Calculated properties

According to r2SCAN on r2SCAN+rVV10 geometries, an O atom (in C5H7O2; bonded to C, and to Si of the surface; O-C 1.30 Å, O-surface Si 1.74 Å) of reacted acetylacetone (enol) (split into C5H7O2 (on Si) and H (on O)) on SiO₂ (amorphous, dried, strained and exposed Si, free OH: 1.4/nm²) (at a coverage of 0.69/nm²) (remark: one small patch, and a learned potential made the glass; the surface is metastable, as it has a lower form; other products may be lower) has an atoms-in-molecules (AIM) charge on O in the ground state of -1.35 e, a final-state partial charge on O from Bader analysis, including the charge of the core hole of -0.79 e and an adsorbate Bader electron gain in the core-hole state (overstates charge transfer) of 0.13.